Computed values

- Pt2Mo-type VNi2 [Immm], -3% uniaxial strain along [010]: MS2 calculated band gap 0.00 eV
- SnGeSi2O8 [C2], -1.6% uniaxial strain along [100]: HSE06@PBE calculated band gap 5.34 eV
- Hf3SSe5 [P3m1], at 4 GPa: PBE0 (remark: doubtful: the step to a band edge, which was taken from another method's bands, may not hold here) calculated band gap 1.12 eV
- yttrium orthoaluminate [R-3c, rhombohedral]: WC calculated band gap 5.06 eV